* a-GaZnO (Ga:Zn = 5:1), Ga atom (neighbours O at 1.86, 1.88 and 1.88 Å; H at 1.71 Å; nearest metal Ga at 2.74 Å; 1.57 Å from the defect) at an O vacancy holding one H (charge 0; as H on metal; the missing O was bonded to 3 Ga; nearest metals Ga at 1.6 Å, Ga at 1.8 Å, Ga at 2.0 Å, Ga at 3.5 Å and Ga at 3.5 Å): HSE06 on r²SCAN geometries (remark: a learned potential made the glass; the structure isn't a minimum in HSE06; this form is never the stable one in HSE06) net s spin on the atom (in its PAW sphere) 0.019 electrons, net p spin on the atom (in its PAW sphere) 0.042 electrons, net d spin on the atom (in its PAW sphere) 0.025 electrons